First-principles data

amorphous InGaO_x (In/Ga = 2/1), H atom (neighbours Ga at 1.72 Å (which has 4 O), In at 2.01 Å (4 O); nearest O at 2.48 and 2.56 Å) at an O vacancy holding one H (charge +1; as H on metal; the missing O was bonded to 1 In and 2 Ga; nearest metals Ga at 2.1 Å, Ga at 2.5 Å, In at 3.1 Å, Ga at 3.2 Å and Ga at 3.6 Å) / r2SCAN (remark: such values missed their lab check, which had only other elements; a learned potential made the glass) / quadrupole coupling C_Q of ²H: 0.058 MHz / field-gradient asymmetry η: 0.17